Q: What does r²SCAN+rVV10 give for Ba2PrInTe5 [Cmc21] (remark: 4f moments left out)?
A: The net spin moment is 0.00 Bohr magnetons per atom.

Q: What does r2SCAN give for BeVS3 [Cmc21] (remark: the magnetic order is undecided)?
A: The net spin moment is 0.20 Bohr magnetons per atom.

Q: What does r2SCAN give for hexagonal NiMn3Zr2 [P63/mmc, #194]?
A: The net spin moment is 1.30 Bohr magnetons per atom.

Q: What does rev-vdW-DF2 give for orthorhombic In2Rh2Th [Cmc21, #36]?
A: The net spin moment is 0.00 Bohr magnetons per atom.

Task: estimate the r2SCAN result for orthorhombic GaCdAsS [Pmm2, #25].
Answer: net spin moment 0.00 Bohr magnetons per atom

Task: estimate the r²SCAN+U result for cubic CuLiK2F6 [Fm-3m, #225].
Answer: net spin moment 0.00 Bohr magnetons per atom

Q: What does r2SCAN give for orthorhombic HgAgSeF [Pmma, #51]?
A: The net spin moment is 0.00 Bohr magnetons per atom.

Q: What does r2SCAN give for B33 TiNi [Cmcm]?
A: The net spin moment is 0.00 Bohr magnetons per atom.

Q: What does r²SCAN+U+rVV10 give for cubic Mn4Cu3SrO12 [Im-3, #204]?
A: The net spin moment is 0.45 Bohr magnetons per atom.

Q: What does r2SCAN give for hexagonal PtSrO3 [P63mc, #186]?
A: The net spin moment is 0.00 Bohr magnetons per atom.

Task: estimate the r²SCAN+rVV10 result for rhombohedral Bi2GeSe4 [R3m, #160].
Answer: net spin moment 0.00 Bohr magnetons per atom

Q: What does r2SCAN give for Ti3V2Mn3 [Immm]?
A: The net spin moment is 0.00 Bohr magnetons per atom.

Q: What does r2SCAN give for tetragonal Zr5Si3 [I4/mcm, #140]?
A: The net spin moment is 0.00 Bohr magnetons per atom.

Task: estimate the r2SCAN result for tetragonal ZnCdSe2 [P-4m2, #115].
Answer: net spin moment 0.00 Bohr magnetons per atom

Q: What does HSE06 give for rock-salt barium polonide?
A: The net spin moment is 0.00 Bohr magnetons per atom.

Task: estimate the HSE06+D3 result for tetragonal SnIn2ZnSb4 [I-42m, #121].
Answer: net spin moment 0.00 Bohr magnetons per atom

Task: estimate the r2SCAN result for monoclinic Ti5HfC4 [C2/m, #12].
Answer: net spin moment 0.00 Bohr magnetons per atom

Task: estimate the r²SCAN0 result for alpha-quartz beryllium difluoride.
Answer: net spin moment 0.00 Bohr magnetons per atom

Task: estimate the r2SCAN result for Sr3CaTi4O12 [C2].
Answer: net spin moment 0.00 Bohr magnetons per atom

Q: What does r2SCAN give for monoclinic Au11Mn3 [C2/m, #12]?
A: The net spin moment is 0.00 Bohr magnetons per atom.

Q: What does r²SCAN+rVV10 give for rhombohedral TlBS2 [R-3m, #166]?
A: The net spin moment is 0.00 Bohr magnetons per atom.

Task: estimate the r²SCAN+rVV10 result for tetragonal MgAg2SiO4 [I-4, #82].
Answer: net spin moment 0.00 Bohr magnetons per atom

Q: What does r2SCAN give for trigonal Ti3Hf2N4 [P-3m1, #164]?
A: The net spin moment is 0.00 Bohr magnetons per atom.

Q: What does HSE06 give for monoclinic Nb3K2Cl9 [C2/m, #12]?
A: The net spin moment is 0.00 Bohr magnetons per atom.

Q: What does r²SCAN+rVV10 give for rhombohedral magnesium hafnate (MgHfO3) [R3c, #161]?
A: The net spin moment is 0.00 Bohr magnetons per atom.

Task: estimate the rev-vdW-DF2 result for 2H-tungsten(IV) telluride.
Answer: net spin moment 0.00 Bohr magnetons per atom

Q: What does r²SCAN+rVV10 give for monoclinic Na2AsTe3 [P21/c, #14]?
A: The net spin moment is 0.00 Bohr magnetons per atom.

Q: What does r2SCAN give for triclinic VLaN3 [P1, #1]?
A: The net spin moment is 0.00 Bohr magnetons per atom.

Task: estimate the r2SCAN result for tetragonal GaSc5S4 [I4/m, #87].
Answer: net spin moment 0.00 Bohr magnetons per atom

Q: What does r²SCAN+U give for cubic Fe2Cu3CaSb2O12 [Pn-3, #201]?
A: The net spin moment is 0.35 Bohr magnetons per atom.

Q: What does r²SCAN+U give for tetragonal NiSr2TeO6 [I4/m, #87]?
A: The net spin moment is 0.00 Bohr magnetons per atom.

Task: estimate the HSE06 result for monoclinic NbCsOBr4 [C2, #5].
Answer: net spin moment 0.00 Bohr magnetons per atom